r²SCAN+rVV10 gives a surface Mo atom (bonded to H and 10 Mo, and to B of the adsorbate; 0.1 Å above the adsorbate-free surface's top heavy atom; one of 3 alike) beside reacted B2H6 (split into B2H5 (on Mo) and H (on Mo)) on Mo(110) (clean surface) (θ = 0.89 nm⁻²) (remark: other products may be lower) a bond length Mo-H of 2.02 Å, a shortest bond length Mo-Mo of 2.67 Å, a longest bond length Mo-Mo of 3.21 Å and a bond length Mo-B (to the adsorbate) of 2.44 Å.